Calculated properties

| formula | space group | case | measured | functional | remark | result |
|---|---|---|---|---|---|---|
| ZrCdCu | #187 | - | - | r²SCAN | doubtful | resistivity from phonons at 300 K (along c) 23.64 μΩ cm |
| Ba$_{2}$Al$_{3}$Si | #187 | - | - | r²SCAN | doubtful | resistivity from phonons at 300 K (along c) 676.6 μΩ cm |
| Mg4IrPtSi2 | P-6m2 | - | - | PBEsol | doubtful | resistivity from phonons at 300 K (along c) 276.0 μΩ cm |
| Ba$_{2}$CuO$_{4}$ | #139 | - | - | PBEsol | doubtful | resistivity from phonons at 300 K (along c) 152.8 μΩ cm |
| Sc4SnN2Se | P-6m2 | - | - | r²SCAN | doubtful | resistivity from phonons at 300 K (along c) 438.0 μΩ cm |
| Sc3Ru2Au | P4/mmm | - | - | r²SCAN | - | resistivity from phonons at 300 K (along c) 8.440 μΩ cm; electron-phonon coupling constant λ 0.175; electrons' mean free path at 300 K 18.34 nm |
| SrCdSi | #194 | on the lattice of SrAgSi | - | r²SCAN | doubtful | resistivity from phonons at 300 K (along c) 279.9 μΩ cm; electrons' mean free path at 300 K 4.553 nm |
| Ca2In | I4/mmm | - | - | r²SCAN | - | resistivity from phonons at 300 K (along c) 20.32 μΩ cm; electrons' mean free path at 300 K 7.269 nm |
| AuIn$_{2}$ | #123 | - | AuIn2 (Fm-3m): resistivity 6.3 μΩ cm (273 K) | PBEsol | - | resistivity from phonons at 300 K (along c) 16.04 μΩ cm; electron-phonon coupling constant λ 0.621; electrons' mean free path at 300 K 7.832 nm |
| Nb$_{3}$MoAl$_{2}$C$_{2}$ | #156 | - | - | r²SCAN | doubtful | resistivity from phonons at 300 K (along c) 126.2 μΩ cm |
| Y2NiMg | P4/mmm | on the lattice of Y2NiZn | - | r²SCAN | doubtful | resistivity from phonons at 300 K (along c) 38.75 μΩ cm |
| Sr$_{2}$NiCuP$_{2}$ | #187 | - | - | PBEsol | doubtful | resistivity from phonons at 300 K (along c) 1045 μΩ cm |
| Zr$_{4}$O$_{2}$SbS | #187 | - | - | PBEsol | doubtful | resistivity from phonons at 300 K (along c) 92.94 μΩ cm |
| Mg$_{4}$IrRhGe$_{2}$ | #187 | - | - | PBEsol | doubtful | resistivity from phonons at 300 K (along c) 133.3 μΩ cm |